Simulation summary

| crystal | case | method | remark | result |
|---|---|---|---|---|
| the reaction Zn(C2H5)2* → Zn(C2H5)* + C2H5* on Ir(111) precovered with 6.8 Cl per nm² | 1.03 nm² cell | rev-vdW-DF2 | this method missed its lab check on clean surfaces' barriers; the saddle is mainly another motion than the bond's breaking | transition-state energy relative to the gas-phase reactant -1.19 eV; TS energy shift, covered minus clean surface, gas-referenced 0.64 eV |
| the reaction CH3CH2I* → CH3CHI* + H* on Rh(111) precovered with 3.0 CH2CHCH2 per nm² | 1.01 nm² cell | rev-vdW-DF2 | this method missed its lab check on clean surfaces' barriers; the barrier may be too high, as the path starts above the reactants' lowest state; any barrier to entering the layer is left out | transition-state energy relative to the gas-phase reactant 0.00 eV |
| Mo(CO)6* → Mo(CO)5* + CO* on silicon-terminated tetragonal MoSi2(112) with 19.4 preadsorbed Mo/nm² | in-plane cell area 1.65 nm² | r2SCAN+rVV10//rev-vdW-DF2 | the same calculation in rev-vdW-DF2 missed its lab check on clean surfaces' barriers; only an estimate, as no saddle converged; the top lies below the separated reactants or products | transition-state energy relative to the gas-phase reactant -6.02 eV |
| reaction Ru(CH3)Cp(CO)2* → RuCp(CO)2* + CH3* on Ru(0001) precovered with 7.5 CO per nm² | in-plane cell area 1.59 nm² | RPBE//rev-vdW-DF2 | - | transition-state energy relative to the gas-phase reactant 1.87 eV; TS energy shift, covered minus clean surface, gas-referenced 1.86 eV |
| the reaction Mo((CH3)3CN)2(N(CH3)2)2* → Mo((CH3)3CN)2(CH3NCH2)(N(CH3)2)* + H* on Mo(321) precovered with 1.8 (CH3)3CN per nm² | 1.67 nm² cell | r2SCAN+rVV10//rev-vdW-DF2 | the same calculation in rev-vdW-DF2 missed its lab check on clean surfaces' barriers | transition-state energy relative to the gas-phase reactant -3.76 eV |
| surface reaction Ti(CH3)Cl3* → Ti(CH2)Cl3* + H* on aluminum-terminated Al3Ti(110) precovered with 7.1 CH3/nm² | in-plane cell area 1.4 nm² | r2SCAN+rVV10//rev-vdW-DF2 | the same calculation in rev-vdW-DF2 missed its lab check on clean surfaces' barriers; the layer has a lower arrangement that the search missed; the layer rearranges into a higher form than its reference, and a lower one may exist; the search may have missed a lower arrangement of the layer; the layer is metastable; a lower path may have been missed | transition-state energy relative to the gas-phase reactant 1.59 eV |
| the reaction SiH3CH3* → SiH2CH3* + H* on Si-terminated C54-TiSi2(111) precovered with 3.9 (Cp) per nm² | 1.82 nm² cell | RPBE//rev-vdW-DF2 | the layer has a lower arrangement that the search missed | transition-state energy relative to the gas-phase reactant 1.97 eV |
| the reaction SiH2Cl2* → SiH2Cl* + Cl* on Si-terminated NbSi2(10-12) precovered with 16.3 F per nm² | 1.53 nm² cell | RPBE//rev-vdW-DF2 | the layer has a lower arrangement that the search missed; the barrier may be far too high, as the path may not begin at the reactant's lowest pose; the surface itself rearranges; counts from the reactant's rearranged layer; the top may be too high, as its layer is in a higher form than the reactant's; may include a further rebuilding of the surface | transition-state energy relative to the gas-phase reactant 6.35 eV |